First-principles data

Compound & Symmetry & System & Functional & Remark & Hole effective mass (harmonic mean over directions) [m_e] \\
\hline
cubic perovskite YAlO3 & - & - & PBE & - & 0.755 \\
MgZnHf2O6 & R3 & -0.8% biaxial strain in the (0001) plane & PBEsol & doubtful & 2.115 \\
ordered GeS0.25Se0.5Te0.25 & Pm, No. 6 & - & LDA & - & 0.319 \\
CaSO4 & F-43m, No. 216 & uniaxially strained by -1% along [111] & PBEsol+D3(BJ) & doubtful & 3.429 \\
ordered PbZr0.5Ti0.5O3 & Amm2, No. 38 & uniaxially strained by -1% along [010] & LDA & - & 0.557 \\
MgSiO3 & C2/m, No. 12 & biaxially strained by +2% in the (001) plane & LDA & doubtful & 5.931 \\
willemite-II Si3N4 & I-43d & - & PBE & doubtful & 1.354 \\
K2NaCl3 & I4/mmm & -2% biaxial strain in the (001) plane & WC & - & 1.790 \\